First-principles data

When a free-standing (111) film of 4 cation layers cut from brookite (Pbca) TiO2 (indexed on a 9.2 × 5.4 × 5.1 Å cell, with 4 HF taken up on each face per 74 Å² cell) is calculated with r2SCAN+rVV10 (remark: not checked against measurements), the change from the bulk in the spacing between cation layers 1 and 2 (counted from the surface, mean of both faces) is 0.1 % and the change from the bulk in the spacing between cation layers 2 and 3 (counted from the surface, mean of both faces) is 0.1 %.
We ran r2SCAN+rVV10 on a freestanding (100)-oriented cubic Fm-3m ZrO2 thin film with a thickness of 6 cation layers (double-sided H2O adsorption, 1 per side per 26 Å² cell) (remark: not checked against measurements; the film left that phase as it relaxed, and what it became depends on the search) and found that its change from the bulk in the spacing between cation layers 1 and 2 (counted from the surface, mean of both faces) is 3.5 %, its change from the bulk in the spacing between cation layers 2 and 3 (counted from the surface, mean of both faces) is 4.0 % and its change from the bulk in the spacing between cation layers 3 and 4 (counted from the surface, mean of both faces) is 3.9 %.
When a freestanding Hf0.5Zr0.5O2 membrane with (101) faces and 8 cation layers, derived from the polar oIII polymorph (Pca2_1) (polar axis along c, alternating Hf/Zr layers, 3 OH⁻ added to the positive face and 3 H⁺ to the negative face per 1×2 cell (74 Å²)) is calculated with r2SCAN+rVV10 (remark: not checked against measurements), the change from the bulk in the spacing between cation layers 1 and 2 (counted from the polarization's positive face) is -5.2 %, the change from the bulk in the spacing between cation layers 2 and 3 (counted from the polarization's positive face) is -2.5 %, the change from the bulk in the spacing between cation layers 3 and 4 (counted from the polarization's positive face) is -1.3 % and the change from the bulk in the spacing between cation layers 4 and 5 (counted from the polarization's positive face) is 0.8 %.
When c-CeO2(100) (fluorite, Fm-3m, free-standing slab, 6 cation layers) (each face with 1 O exchanged for NH per 29 Å²) is calculated with r2SCAN+rVV10 (remark: not checked against measurements), the change from the bulk in the spacing between cation layers 1 and 2 (counted from the surface, mean of both faces) is 0.0 %, the change from the bulk in the spacing between cation layers 2 and 3 (counted from the surface, mean of both faces) is 0.2 % and the change from the bulk in the spacing between cation layers 3 and 4 (counted from the surface, mean of both faces) is 0.1 %.
We ran r2SCAN+rVV10 on a free-standing (111) film of 4 cation layers cut from polar orthorhombic (Pca21) HfO2 (polar axis c, with 4 H2O taken up on each face and 1 × (H⁺ taken off on the positive face and H⁺ added on the negative face) per 45 Å² cell) (remark: not checked against measurements) and found that its change from the bulk in the spacing between cation layers 1 and 2 (counted from the polarization's positive face) is -0.4 % and its change from the bulk in the spacing between cation layers 2 and 3 (counted from the polarization's positive face) is -0.1 %.
We ran r2SCAN+rVV10 on a substrate-free film of 2 cation layers cut parallel to (110) from crystalline GeO2 of the α-PbO2 structure type (Pbcn) (clean slab, indexed to a 4.3 × 5.3 × 4.8 Å bulk cell) (remark: this method missed its lab check) and found that its change from the bulk in the spacing between cation layers 1 and 2 (counted from the surface, mean of both faces) is -2.2 %.
We ran r2SCAN+rVV10 on an unsupported (10-10) slab of corundum-type α-Ga2O3 (space group R-3c) containing 9 cation layers (clean slab, indexed to a 5.0 × 5.0 × 13.4 Å bulk cell) (remark: this method missed its lab check) and found that its change from the bulk in the spacing between cation layers 1 and 2 (counted from the surface, mean of both faces) is -21.8 %, its change from the bulk in the spacing between cation layers 2 and 3 (counted from the surface, mean of both faces) is 13.4 %, its change from the bulk in the spacing between cation layers 3 and 4 (counted from the surface, mean of both faces) is -4.5 % and its change from the bulk in the spacing between cation layers 4 and 5 (counted from the surface, mean of both faces) is 1.2 %.